compound & symmetry & case & theory & remark & result \\
\hline
ceria (CeO$_{2}$) & Fm$\bar{3}$m, #225 & W$_\text{Ce}$ center & DD-RSH-CAM & a further charge may be stable & highest stable charge 2 e; lowest stable charge 0.00 e \\
zinc-blende CdS & F-43m & Na on Cd's site & r2SCAN with HSE06 band edges & this method missed its lab check & highest stable charge 1 e; lowest stable charge -1 e \\
c-BN & - & As$_\text{i}$ center & r2SCAN with HSE06 band edges & a lower state may be missing; the guest may have taken a host atom's site & highest stable charge 3 e; lowest stable charge -1 e \\
cuprite (Cu$_{2}$O) & - & C$_\text{Cu}$ center & r2SCAN with HSE06 band edges & a further charge may be stable & highest stable charge 1 e; lowest stable charge 0.00 e \\
zinc-blende GeSi & - & Zn$_\text{i}$ center & DD-RSH-CAM & a lower state may be missing; a further charge may be stable; a charge may not be stable; this method missed its lab check & highest stable charge 2 e \\
baddeleyite-type HfO$_{2}$ & - & F$_\text{i}$ center & DD-RSH-CAM & a lower state may be missing; the guest may have taken a host atom's site; this method missed its lab check & highest stable charge 1 e \\
zinc-blende GaSb & F-43m & interstitial Ti & r2SCAN+rVV10 with HSE06 band edges & a lower state may be missing; a charge may not be stable; a further charge may be stable & highest stable charge 2 e \\
β-SiC & - & Cl$_\text{C}$ center & DD-RSH-CAM & a further charge may be stable & highest stable charge 3 e; lowest stable charge 0.00 e \\